DFT results

r2SCAN shifted to the HSE06 gap gives AcAgCr2O8 (P-3m1) a refractive index at 589 nm (across c) of 2.29 and a refractive index at 589 nm (along c) of 2.20.
r2SCAN+U gives monoclinic O10P2PbV2 (P21/c) a distance to the next valence band of its spin of 0.00 eV.
r2SCAN gives Rb2HfH6 (Ama2) a nearest neighbours (Hf–H) of 1.91 Å, a nearest neighbours (H–H) of 2.10 Å and a nearest neighbours (Rb–H) of 2.71 Å.
r2SCAN predicts that hexagonal GdCo3B2 (gadolinium cobalt boride) (P6/mmm) (remark: metallic, and in good metals electrons carry most of the heat) has a bulk over shear modulus of 1.51, a longitudinal sound speed of 6.49 km/s, a transverse sound speed of 3.85 km/s, a mean sound speed of 4.26 km/s, a Debye temperature of 573 K and a minimum lattice thermal conductivity of 1.6 W/(m K).
r2SCAN gives tetragonal NiPt3Zn4 intermetallic (I4/mmm) a quadrupole coupling size (Zn) of 6.37 MHz and a highest NQR line (Zn) of 1.77 MHz.
r2SCAN gives trigonal BaInNpO6 (barium indium neptunium oxide) (P-31c) an electrons per atom (filled shells, Ba 5p) of 5.9, a band centre from the valence band top (filled shells, Ba 5p) of -10.04 eV, an electrons per atom (filled shells, In 5s) of 0.5, a band centre from the valence band top (filled shells, In 5s) of -5.06 eV, an electrons per atom (filled shells, In 5p) of 0.7 and a band centre from the valence band top (filled shells, In 5p) of -2.97 eV.
r2SCAN predicts that YNi4As2 (R-3m) has a resistivity times mean free path along worst axis of 56.8 ×10⁻¹⁶ Ω m².
r2SCAN predicts that tetragonal Al2CrFeIr2Ti2 (P-4m2) has a states at Fermi level with spin-orbit coupling of 0.22 per eV per atom and a cohesive energy with spin-orbit coupling of 5.41 eV/atom.
r2SCAN predicts that monoclinic Ti3Pt4Zn2 intermetallic (C2/m) has a colour CIELAB (L*) of 75, a colour CIELAB (a*) of 2, a colour CIELAB (b*) of 4 and a colour CIELAB (C*) of 4.
r2SCAN gives La4Ni3Ag (Pmm2) a field gradient Vzz (Ag) of 9.17 ×10²¹ V/m² and a field gradient's asymmetry (Ag) of 0.75.
r2SCAN shifted to the HSE06 gap gives In2CrPuO8 (Cmmm) a refractive index at long wavelengths of 2.43, an electronic permittivity of 5.90, a refractive index at 589 nm of 2.70, a birefringence at long wavelengths of 0.503, a birefringence at 589 nm of 0.827 and an onset of direct absorption at 1 per μm of 2.01 eV.
r2SCAN+rVV10 predicts that tetragonal Ba2InBi2 intermetallic (P4/mbm) has a shear modulus of 14.9 GPa, a Young's modulus of 38.7 GPa, a Poisson ratio of 0.30, a density of 7.01 g/cm³, a hydrostatic bulk modulus of 31.7 GPa and a universal anisotropy index of 1.0.
r2SCAN gives tetragonal ordered NbW0.2Mo0.8 (P4/mmm) a permittivity at 633 nm (ε1) of -3.8 and a permittivity at 633 nm (ε2) of 19.
r2SCAN predicts that orthorhombic B4Ca2Co2IrRh2 (Fmmm) has a plasma frequency of 3.22 eV, a rms Fermi velocity of 3.54 ×10⁵ m/s, a resistivity times mean free path of 19.1 ×10⁻¹⁶ Ω m², a lowest plasma frequency of 2.84 eV, a highest plasma frequency of 3.49 eV and a resistivity times mean free path along best axis of 18.0 ×10⁻¹⁶ Ω m².
r2SCAN gives tetragonal NbIn2 intermetallic (P4/mmm) an interband ε2 (0.5 eV) of 36, an interband ε2 (0.75 eV) of 38, an interband ε2 (1 eV) of 27, an interband ε2 (1.25 eV) of 16, an interband ε2 (1.5 eV) of 16 and an interband ε2 (2 eV) of 18.
r2SCAN predicts that orthorhombic Mg3Pd3Sn intermetallic (Cmmm) has a mean Bader basin volume (Mg) of 6.7 Å³, a mean Bader basin volume (Pd) of 27.1 Å³ and a mean Bader basin volume (Sn) of 25.5 Å³.
r2SCAN gives AuO (P21/c) an elastic constant (C11) of 151 GPa, an elastic constant (C12) of 89.4 GPa, an elastic constant (C13) of 94.0 GPa, an elastic constant (C22) of 80.9 GPa, an elastic constant (C23) of 70.8 GPa and an elastic constant (C33) of 179 GPa.
r2SCAN+rVV10 gives monoclinic Rb2NaInI4 (rubidium sodium indium iodide) (P2/m) a quadrupole coupling size (In) of 18.0 MHz and a highest NQR line (In) of 2.87 MHz.
r2SCAN+rVV10 predicts that monoclinic CaZn2Cl6 (calcium zinc chloride) (C2/m) has a nearest neighbours (Zn–Cl) of 2.22 Å and a nearest neighbours (Ca–Cl) of 2.68 Å.
r2SCAN predicts that CaAg2Zn10 (Fmmm) has an elastic constant (C11) of 126 GPa, an elastic constant (C12) of 52.6 GPa, an elastic constant (C13) of 59.2 GPa, an elastic constant (C22) of 123 GPa, an elastic constant (C23) of 83.6 GPa and an elastic constant (C33) of 102 GPa.
r2SCAN predicts that orthorhombic La2Pt3Zn5 intermetallic (Ibam) has a width of hyperbolic range of 0.00 eV and a mean interband ε2 from 800 to 2500 nm of 49.
r2SCAN gives orthorhombic NiRh5Pt6 intermetallic (Immm) a plasma frequency of 5.54 eV, a rms Fermi velocity of 3.63 ×10⁵ m/s, a resistivity times mean free path of 6.71 ×10⁻¹⁶ Ω m², a lowest plasma frequency of 5.25 eV, a highest plasma frequency of 5.71 eV and a resistivity times mean free path along best axis of 6.30 ×10⁻¹⁶ Ω m².
r2SCAN predicts that monoclinic Rb2Y2BiO6 (rubidium yttrium bismuth oxide) (C2/m) has a nearest neighbours (Bi–O) of 2.26 Å, a nearest neighbours (Y–O) of 2.28 Å and a nearest neighbours (Rb–O) of 2.94 Å.
r2SCAN predicts that tetragonal LaMg4 intermetallic (I4/m) has a reflectance (450 nm) of 66 %, a reflectance (550 nm) of 73 %, a reflectance (633 nm) of 70 % and a reflectance (650 nm) of 69 %.